Simulation summary

Compound & Space group & System & Functional & Remark & Surface energy [J/m²] \\
\hline
KInTe$_{2}$ & I4/mcm & (110) slab & r2SCAN & - & 0.20 \\
KNa$_{2}$Sb & Fm-3m & (331) slab & r2SCAN & - & 0.37 \\
PbCuAsO4 & P-1 & (010) surface & r²SCAN+U & - & 0.32 \\
Sr$_{5}$Ge$_{2}$N$_{6}$ & C2/c & (112) slab & r2SCAN & - & 0.91 \\
Mg2CdZn2Te5 & I-4m2 & (001) surface & r²SCAN+rVV10 & may be polar & 1.38 \\
Zr4CuP & P4/mcc & (221) surface & r2SCAN & - & 1.93 \\
Ba$_{4}$Ta$_{2}$O$_{9}$ & P-6 & (10-11) slab & r2SCAN & - & 0.73 \\
BaMnTeO6 & P-31c & (10-12) surface & r2SCAN & - & 0.86 \\